Computed values

* Cl adatom on freestanding monolayer 2H-WS₂ under 2% biaxial tensile strain: DFT-HSE06 (remark: such sites, shapes and spins missed their lab check) out-of-plane height of Cl above the monolayer's outer atomic plane in the 0 charge state 2.45 Å, Bader charge on Cl (q = 0) -0.31 e, N_↑ − N_↓ (q = -1) 0.0 μ_B, nearest-neighbor distance of the Cl atom (to S) in the -1 charge state 3.07 Å, out-of-plane height of Cl above the monolayer's outer atomic plane in the -1 charge state 2.45 Å, Bader charge on Cl (q = -1) -0.74 e